Computed values

[HISS] In3GaTe4(11-20) [#166], t_film = 10.7 Å (remark: doubtful: the smearing may have much effect on the result): calculated band-gap energy = 0.00 eV
[PBEsol+DMFT] Nb3S4 [#176]: largest lasting magnetic moment of any d shell in the paramagnetic regime = 0.088 Bohr magnetons, largest instantaneous d-electron local moment = 1.657 Bohr magnetons
[r2SCAN meta-GGA] Ca3Cu4Si2(010) [#12], t_film = 8.0 Å: specific surface energy = 1.14 J/m2
[DFT (PBEsol)] Fe2Ir(100) [#12], t_film = 8.3 Å: DOS within ~0.2 eV of EF = 1.253 states/eV per atom, spin polarization ratio near the Fermi energy = 1.65 %, maximum site-projected spin moment = 2.818 Bohr magnetons
[SCAN+rVV10] ZrMo2N3 [#193], neutral V_Mo center, 36-atom simulation cell, with respect to the elemental phases (remark: doubtful: it includes the strain energy of another functional's geometry): ΔEf = 0.87 eV
[optB88-vdW] MgHfPt2SbAs [#43] (remark: doubtful: it includes the strain energy of another functional's geometry): ΔHf = -0.75 eV per atom
[PET-OMat-S (machine-learned potential)] Zn6Se5Te [#157], neutral V_Zn center (site 2 of 3), 36-atom simulation cell, with respect to the elemental phases: ΔEf = 2.71 eV
[optB88-vdW] SrMg4Ga2(100) [#65], t_film = 6.8 Å (remark: doubtful: it includes the strain energy of another functional's geometry): specific surface energy = 0.91 J/m2
[WC] SnZnSeTe, 2D sheet (remark: doubtful): CBM depth below vacuum = 4.60 eV
[HSE06 hybrid DFT] Sn4Ge4TeSSe6 [#6]: ΔHf = -0.25 eV per atom
[DFT (PBEsol)] Nb2CP [P63/mmc], (11-20) surface, 6.5 Å film: DOS within ~0.2 eV of EF = 0.594 states/eV per atom
[r2SCAN meta-GGA] MgPt4Ni4 [#139] (remark: doubtful): VRH shear modulus G = 86.31 GPa, Hill Young's modulus EH = 225.5 GPa, elastic modulus C11 = 304.6 GPa, elastic modulus C12 = 100.9 GPa, elastic modulus C13 = 165.6 GPa, elastic modulus C33 = 279.9 GPa
[r2SCAN meta-GGA] LiMgN [F-43m], (110) surface, 5.3 Å film: CBM depth below vacuum = 2.89 eV
[MS-PBEl] Fe2Pt3 [Fdd2], (010) surface, 12.9 Å film (remark: doubtful: the cells may differ in a second way, such as a distortion that only some of them made, so their differences needn't come from the stated change): net spin moment = 1.49 μ_B/atom
[r2SCAN meta-GGA] IrPd2Zn5(100) [#139], t_film = 7.8 Å: calculated band-gap energy = 0.00 eV
[SevenNet-l3i5 (machine-learned potential)] ZrTiGe [#189]: ΔHf = -0.55 eV per atom
[DFT (PBEsol)] Ti4WC4N [#166], neutral V_W center, 40-atom simulation cell, with respect to the elemental phases: ΔEf = 4.28 eV
[HSE06 hybrid DFT] Ta8Au(001) [#139], t_film = 5.1 Å: DOS within ~0.2 eV of EF = 0.853 states/eV per atom
[r2SCAN meta-GGA] SrCaY4O8 [F-43m]: electron effective mass m* = 0.46 m0
[DFT (PBEsol)] YNi2Zn [#51]: DOS within ~0.4 eV of EF = 0.701 states/eV per atom, VRH shear modulus G = 50.29 GPa, Hill Young's modulus EH = 130.0 GPa, Poisson's ratio (Hill) = 0.292
[HSEsol] CsCl-type thorium monoselenide(110), t_film = 10.2 Å: calculated band-gap energy = 0.00 eV; vs experiment: bulk ThSe (Fm-3m): band gap = 0 eV (a metal, no gap)
[PET-OMat-S (machine-learned potential)] CsPbBiCl6 [P312], neutral Cs interstitial, 27-atom cell, from the pure elements: ΔEf = -1.53 eV
[r2SCAN meta-GGA] ZrAl2Si [I4/mmm], (100) surface, 3.8 Å film: specific surface energy = 1.77 J/m2
[HSE06 hybrid DFT] Ca2GaSi(010) [#38], t_film = 8.8 Å (remark: doubtful: it includes the strain energy of another functional's geometry): specific surface energy = 0.95 J/m2